Calculated properties

With LDA, we obtain for a two-dimensional (2D) nanosheet of BiSbSe2Te a softest optical mode frequency at q = 0 (negative if unstable) of 48.92 cm-1.

With PBE+D3(BJ), we obtain for Cd2AsBr [P3m1, no. 156] a softest optical mode frequency at q = 0 (negative if unstable) of 28.37 cm-1.